According to CCSD(T)//ωB97X-D3(BJ), electron-impact polar dissociation of Ga(OSiH3) gas to SiH3O⁻ + Ga⁺ (remark: not checked against measurements) has a reaction threshold energy from thermochemistry at 0 K of 7.83 eV. According to ωB97M-V//ωB97X-D3(BJ), the Ta⁺ + I + 2e⁻ channel of gas-phase TaI electron ionization (remark: not checked against measurements; includes a large, rough spin-orbit shift; a ground state's spin is unsure; an atom's spin-orbit lowering may be too small) has a reaction threshold energy from thermochemistry at 0 K of 9.89 eV. At the PBE0-D3(BJ)//ωB97X-D3(BJ) level, the gas-phase dissociative ionization e⁻ + InH3(SMe2) → InH3⁺ (as loosely held pieces) + Me2S + 2 e⁻ (remark: not checked against measurements) shows a reaction threshold energy from thermochemistry at 0 K of 10.14 eV. At the r2SCAN-D4//ωB97X-D3(BJ) level, the gas-phase ion-pair formation e⁻ + AsEt → As⁻ + C2H5⁺ + e⁻ (remark: not checked against measurements) shows a reaction threshold energy from thermochemistry at 0 K of 9.61 eV. At the ωB97M-V//ωB97X-D3(BJ) level, the gas-phase dissociative electron attachment e⁻ + GaMe3(NHMe2) → GaMe2(NHMe2)⁻ (as loosely held pieces) + CH3 (remark: not checked against measurements) shows a reaction threshold energy from thermochemistry at 0 K of 2.79 eV. According to B2GP-PLYP-D3(BJ)//ωB97X-D3(BJ), the gas-phase dissociative electron attachment e⁻ + InCl2(OtBu) → InCl(OtBu)⁻ + Cl (remark: not checked against measurements) has a reaction threshold energy from thermochemistry at 0 K of 0.69 eV. At the CCSD(T)//ωB97X-D3(BJ) level, the process e⁻ + IrCl(CO)2 → IrCl(CO)⁻ + CO (DEA, gas phase) (remark: not checked against measurements) shows a reaction threshold energy from thermochemistry at 0 K of -0.82 eV. At the B2GP-PLYP-D3(BJ)//ωB97X-D3(BJ) level, dissociative electron attachment to gas-phase C5F10O yielding (CF3)2CFC(O)CF2⁻ + F (parent molecule: perfluoro(3-methyl-2-butanone)) (remark: not checked against measurements) shows a reaction threshold energy from thermochemistry at 0 K of 2.09 eV.